Calculated properties

Within RPBE//rev-vdW-DF2, BH2Cl(ads) on Mo(111) (remark: the same calculation in rev-vdW-DF2 missed its lab check on binding energies; some starts fell apart, so it may be short-lived) is found to have a harmonic free energy of adsorption at 10 Pa and 200 °C of -0.63 eV, a harmonic free energy of adsorption at 10 Pa and 300 °C of -0.38 eV and a harmonic free energy of adsorption at 10 Pa and 400 °C of -0.13 eV.
Within scalar-relativistic r2SCAN, the isolated neutral Zr–Hg diatomic system (lowest electronic state found, the interaction energy over the bare nuclei's repulsion) (remark: not checked against measurements) is found to have an interatomic screening function at 0.35 Å separation of 0.0817, an interatomic screening function at 0.4 Å separation of 0.0643, an interatomic screening function at 0.45 Å separation of 0.0506, an interatomic screening function at 0.5 Å separation of 0.0400, an interatomic screening function at 0.6 Å separation of 0.0262 and an interatomic screening function at 0.7 Å separation of 0.0179.
Within PBEsol (partly with r2SCAN force constants) + T-matrix and Boltzmann transport, P on the O site in wurtzite beryllia (charge -1, no free-carrier scattering, 1e20 defects/cm³, averaged over directions) (remark: the same calculation in r2SCAN missed its lab check on dopants that give free carriers; the change in the bonds probably reaches beyond the atoms calculated) is found to have a lattice thermal conductivity at 300 K with defect scattering from the mass difference only of 272 W m⁻¹ K⁻¹.
Within r2SCAN on HSE06 geometries, P on Si's site next to interstitial C in 4H-SiC (space group P63mc) (4H polytype, charge 0, spin 1/2, on the hexagonal site of Si, about Cs symmetry, nucleus: Si with 4 C at 1.83 to 1.89 Å, 3.62 Å from the atom with the most spin, mean of 2 alike) (remark: the isotropic part lacks core polarization) is found to have an A_iso(²⁹Si) of -13.7 MHz and a ²⁹Si dipolar hyperfine coupling T (A∥ = a_iso + 2T) of -1.00 MHz.
Within ωB97M-V//ωB97X-D3(BJ), the gas-phase dissociative electron attachment e⁻ + pyrazine → C4H3N2 (SMILES [c]1cnccn1) + H⁻ (remark: not checked against measurements) is found to have a reaction threshold energy from thermochemistry at 0 K of 3.86 eV.
Ni4 P2 Zr1 (space group P42/mnm, No. 136) (r2SCAN structure) was studied in LAK + Boltzmann transport with a constant mean free path (remark: not checked against measurements), where its transverse orbital magnetoresistance Δρ/ρ at Bλ = 100 T nm (averaged over three axes) equals 1.8 %, its transverse orbital magnetoresistance Δρ/ρ at Bλ = 1000 T nm (averaged over three axes) equals 44 %, its orbital magnetoresistance with field parallel to current (average of three axes, B times mean free path = 100 T nm) equals 0.65 % and its orbital magnetoresistance with field parallel to current (average of three axes, B times mean free path = 1000 T nm) equals 13 %.
P in place of one Ti atom in the top plane of the Ti(0001) surface was studied in BEEF-vdW on rescaled rev-vdW-DF2 geometries (remark: the same calculation in rev-vdW-DF2 missed its lab check on pure metals; magnetic, but relaxed without spin), where its substitution energy of P for Ti (P referenced to gas-phase PH3 minus 3/2 H2, Ti to solid Ti) equals -2.94 eV and its segregation energy relative to the equivalent site 4.5 Å below the surface (negative if this site is favored) equals -0.88 eV.
The B interstitial in monoclinic gallium(III) oxide was studied in r²SCAN (remark: this charge state isn't settled), where its dNN(B–O) at q = +3 equals 1.49 Å and its dNN(B–O) at q = +1 equals 1.35 Å.
Within transition-state theory on HSE06-D3(BJ)//r2SCAN+rVV10, the reaction [C4H7O2]* + HfCl4 → Cl* + [C4H7O2]HfCl3 at a full inhibitor layer of butanoic acid (bound by nPrCOOH + OH* → C4H7O2* + H2O; 3.4 per nm²), less one molecule per cell, on amorphous SiO2 with 4.1 OH/nm² (1.45 nm² cell, gas at 10 Pa) (remark: not checked against measurements; a higher saddle may lie on the way; an unconfirmed saddle; one patch of a glass that a learned potential made; the separated products may be too high; the slab has a lower form; with estimated vibrations) is found to have a log10 of the net rate per site in s⁻¹ at 150 °C, ignoring competing reactions of -9.6, a log10 of the net rate per site in s⁻¹ at 250 °C, ignoring competing reactions of -5.3 and a log10 of the net rate per site in s⁻¹ at 350 °C, ignoring competing reactions of -2.4.
An In atom (bonded to 5 O; 3.56 Å from the defect) at interstitial H (charge -1; as H on metal; nearest metals Zn at 1.6 Å, Zn at 1.7 Å, Ga at 3.0 Å, In at 3.1 Å and Zn at 3.1 Å) in low-density a-InGaZnO4 (ρ = 5.24 g/cm³) was studied in r²SCAN (remark: such values missed their lab check, which had only other elements; a learned potential made the glass; usually not the lowest form at this charge; includes a lasting rearrangement of the glass), where its ¹¹⁵In NQCC (C_Q) equals 215 MHz and its quadrupolar asymmetry equals 0.28.
Pt_Ir at the (110) APB in Al1 Ir1 (space group Pm-3m, No. 221) (with a shift of 1/2[1-11], after sliding sideways from the ideal structure) was studied in r²SCAN, where its Q_Bader(Pt), site nearest the fault plane equals -2.06 e, its nearest-neighbour distance of Pt at the site closest to the fault plane equals 2.563 Å, its Bader charge of Pt far from the fault equals -2.07 e, its nearest-neighbor distance of Pt far from the fault equals 2.614 Å and its V_rel (far from the fault) equals 2.0 Å³.
Within transition-state theory on rev-vdW-DF2//r2SCAN+rVV10, the reaction O-H* + MoOF4 → O-MoOF3* + HF on β-Si3N4(0001) surface with OH and NH densities of 6.0 and 6.0 nm⁻², respectively (1.50 nm² cell, gas at 10 Pa) (remark: this method missed its lab check on sticking probabilities; from a constrained structure, not a true saddle; includes a surface proton's move; the slab has a lower form; with estimated vibrations) is found to have a log10 of the net rate per site in s⁻¹ at 150 °C, ignoring competing reactions of -2.8, a log10 of the net rate per site in s⁻¹ at 250 °C, ignoring competing reactions of -2.3, a log10 of the net rate per site in s⁻¹ at 350 °C, ignoring competing reactions of -1.9 and a log10 of the net rate per site in s⁻¹ at 450 °C, ignoring competing reactions of -1.5.
Within ωB97M-V//ωB97X-D3(BJ), the gas-phase dissociative ionization e⁻ + CF3CH2CHF2 → CHF2CH2CF2⁺ + F + 2 e⁻ (parent molecule: 1,1,1,3,3-pentafluoropropane) is found to have a reaction threshold energy from thermochemistry at 0 K of 13.31 eV.
Within HSE06-D3(BJ)//r2SCAN+rVV10, the reaction In* + pyridine(g) → In(py)* (py = pyridine) at a top In atom (originally bonded to 3 O and 3 F) on fluorine-terminated bixbyite-type In2O3(111) with a F surface density of 3.4 nm⁻² (1.78 nm² cell) (remark: not checked against measurements; a state may be metastable) is found to have a reaction energy of the ligand's uptake of -0.70 eV.
AlClI2(a) → AlI2(a) + Cl(a) on NiAl(110)-Al/Ni was studied in harmonic transition-state theory on rev-vdW-DF2 (remark: this method missed its lab check on barriers; a pose with a barely broken bond is lower), where its log10(k1/s⁻¹), forward step, T = 200 °C equals 8.3, its log10(k1/s⁻¹), forward step, T = 300 °C equals 9.1 and its log10(k1/s⁻¹), forward step, T = 400 °C equals 9.7.
Within CCSD(T)//ωB97X-D3(BJ), the gas-phase electron–CrH2 collision process yielding the CrH⁺ fragment ion, a neutral H atom and 2 free electrons (remark: not checked against measurements) is found to have a reaction threshold energy from thermochemistry at 0 K of 9.72 eV.
SiBr4 adsorbed on the (10-12) facet of TaSi2 with Si as the terminating layer was studied in detailed balance with unit sticking on rev-vdW-DF2 (remark: this method missed its lab check on binding energies), where its log10 of the thermal desorption rate constant k_des in s⁻¹ at 200 °C equals 11.7, its log10 of the thermal desorption rate constant k_des in s⁻¹ at 300 °C equals 12.5 and its log10 of the thermal desorption rate constant k_des in s⁻¹ at 400 °C equals 13.0.
A Ga atom (bonded to 4 O at 1.82 to 1.88 Å) in amorphous indium gallium zinc oxide with an atomic ratio of In:Ga:Zn = 1:2:1 (defect-free, quenched sample 2) was studied in LAK on r2SCAN geometries (remark: such values missed their lab check; a learned potential made the glass), where its nuclear quadrupole coupling constant C_Q of ⁷¹Ga equals 10.8 MHz.
Within rev-vdW-DF2//r2SCAN+rVV10, the reaction O-H* + SnBr4 → O-SnBr3* + HBr (first ligand exchange) on hydroxylated wurtzite ZnO(0001), OH_br density = 5.6 nm⁻² (br = bridging) (1.08 nm² cell) (remark: r2SCAN+rVV10 missed its lab check on barriers; a higher saddle may lie on the way; the polar slab has an unscreened field; the saddle covers only a later part of the step; the saddle may be that of another motion) is found to have a transition-state energy relative to the adsorbed state of 2.09 eV, a relative energy of the transition state (zero = separated reactants) of -0.38 eV, a reverse barrier from the adsorbed products of 0.04 eV and an effective energy barrier including the desorption step (largest climb from any state to any later state) of 2.41 eV.
CHCCCHC(ads) → CHCC(ads) + CHC(ads) on C49-TiSi2(021) (Si termination, a < c < b) was studied in harmonic transition-state theory on optB88-vdW//rev-vdW-DF2 (remark: the same calculation in rev-vdW-DF2 missed its lab check on barriers), where its 300 °C reverse rate constant per site at unit coverages, log10(k/s⁻¹) equals 4.5.
Within r2SCAN ΔSCF on HSE06 geometries, a C atom (bonded to 4 Si at 1.80 to 1.88 Å; 2.6 Å from the defect's centre; 1.5 Å into the 4H-SiC from the interface at the Si face (0001) of 4H-SiC) at a C dangling bond (backed by three Si, a C adatom on the hollow site) (charge -1; 0.4 Å into the amorphous SiO2 from the interface at the Si face (0001) of 4H-SiC) in a stack of 4H-SiC with SiO2 films on its polar faces (model 3) (remark: atoms' shifts narrowly missed their lab check; one small model of the interface) is found to have a defect-induced shift in the C 1s binding energy of the same atom of -0.72 eV.
A Cl atom (bonded to Ti; accepting 3 H bonds from O; one of 3 alike) of intact adsorbed TiCl4 on amorphous HfO2 with 6.7 OH groups/nm² (coverage 0.84 per nm²) was studied in HSE06 ΔSCF on r2SCAN+rVV10 geometries (remark: not checked against measurements; one small patch, and a learned potential made the glass; a bond of the surface opens), where its ΔEB(Cl 2p3/2) relative to Ti-bonded Cl in TiCl4 gas equals -3.20 eV.
oxygen vacancy in amorphous In–Ga–Zn–O (In:Ga:Zn = 5:1:6) (162-atom sample no. 4) was studied in r2SCAN + transition-state theory (remark: a learned potential made the glass; not checked against measurements), where its trap-limited defect diffusivity at 100 °C as log10(D in cm²/s), EF at the CBM, trapping in charge state 0 equals -19.0, its trap-limited defect diffusivity at 200 °C as log10(D in cm²/s), EF at the CBM, trapping in charge state 0 equals -15.2, its trap-limited defect diffusivity at 300 °C as log10(D in cm²/s), EF at the CBM, trapping in charge state 0 equals -12.7 and its trap-limited defect diffusivity at 400 °C as log10(D in cm²/s), EF at the CBM, trapping in charge state 0 equals -10.9.
Within scalar-relativistic Hartree-Fock, the isolated neutral N–Ne diatomic system (lowest electronic state found, relative to the separate atoms) (remark: not checked against measurements) is found to have a pair potential V(r) at r = 0.3 Å of 769.6 eV, a pair potential V(r) at r = 0.35 Å of 540.0 eV, a pair potential V(r) at r = 0.4 Å of 382.9 eV, a pair potential V(r) at r = 0.45 Å of 274.9 eV, a pair potential V(r) at r = 0.5 Å of 199.6 eV and a pair potential V(r) at r = 0.6 Å of 108.5 eV.